Computed values

Within one-shot HSE06 on r2SCAN+rVV10 orbitals and geometries, the 4-cation-layer rutile (P42/mnm) TiO2(110) slab in vacuum (2×1 cell, 1 × (O → 2 Cl) on each face, 38 Å² cell) (remark: not checked against measurements; the k-mesh can miss a band edge) is found to have an ionisation energy (mean of both faces) of 8.99 eV.
Within r2SCAN+rVV10, a slab model of the orthorhombic Pca21 HfO2 (111) surface (free-standing, 6 cation layers) (polar axis c, with 1 × (OH⁻ added on the positive face and H⁺ added on the negative face), doped with 1 Ti for Hf per 45 Å² cell, dopants in the middle layers) (remark: not checked against measurements; sensitive to the arrangement of H; the k-mesh can miss a band edge) is found to have an ionisation energy (polarization's positive face) of 6.52 eV, an ionisation energy (polarization's negative face) of 6.02 eV, an electron affinity (polarization's positive face) of 3.62 eV, an electron affinity (polarization's negative face) of 3.12 eV and a calculated band gap (counting any surface states) of 2.9 eV.